Simulation summary

- trigonal O6 Sn2 Zr1 (space group P-31m, #162): rigid-ion Morse (force field) V/N 12.1 Å³ per atom
- H2InI5 (space group P1): rVV10 V/N 34.8 Å³ per atom
- cubic Bi1 C2 In1 Y6 (space group Fm-3m, #225): SCAN V/N 23.5 Å³ per atom
- rhombohedral ordered Sn0.2Ge0.8Se0.8Te0.2 (space group R3m, #160), -0.75% (0001) biaxial strain: HSE06 hybrid DFT V/N 24.9 Å³ per atom